First-principles data

r²SCAN run on Si-site Mn at the coincidence heterointerface of CoSi2(111) and cubic (3C) SiC(111) with both surfaces terminated by Si, solute at its lowest-energy site, one per 1.10 nm², with SiC strained 1.5% and 1.5% to fit a 9:13 surface-cell match at 13.9° rotation (remark: an idealized interface, with no sites tried inside the SiC) finished: shortest Mn–Co interatomic distance involving the solute = 2.40 Å, shortest Mn–Si interatomic distance involving the solute = 2.56 Å, QTAIM charge of the Mn solute = 0.68 e, magnetic moment of the Mn solute (Hirshfeld) = 3.16 μ_B, Voronoi cell volume of the Mn solute = 13.6 Å3